Crystal & Space group & Case & Functional & Remark & Relative energy vs. I4/mmm ordering [meV per atom] \\
\hline
Sc4GeSe3 & Cmmm, #65 & - & PET-OMAD-S (machine-learned potential) & - & -0.924 \\
In4SiS3 & P2/c, #13 & - & HSE06 & doubtful: it includes the strain energy of another functional's geometry & 4.753 \\
W5NbTa2 & Fmm2, #42 & - & HSE06 & doubtful: it includes the strain energy of another functional's geometry & 8.474 \\
ULi3O4 & Cmmm, #65 & - & PBEsol+U & doubtful: it includes the strain energy of another functional's geometry & 62.95 \\
Sn2CdS3 & I4/mmm & I4mm order & OFR2 & doubtful: it includes the strain energy of another functional's geometry & 0.109 \\
BiSn2Au4Sb & P2, #3 & - & rMS-RPBEl & doubtful: it includes the strain energy of another functional's geometry & 0.783 \\
Sc4SiSe2S & Pmmm & - & PET-MAD-S 1.6 (machine-learned potential) & - & 15.51 \\
Au2Ni & Cmmm, #65 & atomic ordering with Amm2 symmetry & r2SCAN & - & 43.46 \\
MnMoNb6 & Cmmm, #65 & - & MACE-MPA-0 (machine-learned potential) & - & -10.13 \\
CuMoTi6 & Cmmm, #65 & - & HSE06 & doubtful: it includes the strain energy of another functional's geometry & 1.067 \\
Mg2Sc2Pd3Pt9 & Cm & Cm order with 42% unlike pairs & optB88-vdW & doubtful: it includes the strain energy of another functional's geometry & 0.470 \\
NbW2Al & P4/mmm & P4/mmm order with 67% unlike pairs & RPA@r²SCAN & - & -59.81 \\
TiSc2N3 & Cmcm, #63 & - & r²SCAN+D3(BJ) & doubtful & -0.448 \\
Ir3CuZn4 & Pmmm & - & SevenNet-0 (machine-learned potential) & - & 2.911 \\
PdCo2Fe4Mn & P42/mmc, #131 & - & HSE06 & doubtful: it includes the strain energy of another functional's geometry & -7.600 \\
In4Rh6NbTi & Cmmm, #65 & - & HSE06 & doubtful: it includes the strain energy of another functional's geometry & 3.563 \\
Mo2W5Nb & P42/mmc, #131 & - & HSE06 & doubtful: it includes the strain energy of another functional's geometry & -0.068 \\
NiIr2 & Cmcm, #63 & - & r2SCAN & doubtful: it includes the strain energy of another functional's geometry & -9.423 \\
Ba4SbTe2I & Cmme, #67 & - & HSE03 & doubtful: it includes the strain energy of another functional's geometry & 15.42 \\
Pb2AcNaS4 & F222, #22 & - & PET-OMat-S+D3(BJ) (machine-learned potential) & - & 19.50 \\
Y4Sb3Bi & Cmmm, #65 & - & rMS-RPBEl & doubtful: it includes the strain energy of another functional's geometry & -0.855 \\
Sn2CdPbSe4 & Cccm, #66 & - & PBEsol & - & 6.976 \\
HfTa3O8 & Pmmm, #47 & - & HSE06 & doubtful: it includes the strain energy of another functional's geometry & 1.247 \\
Mo5W2Ta & P42/mmc, #131 & - & LDA & doubtful: it includes the strain energy of another functional's geometry & 1.266 \\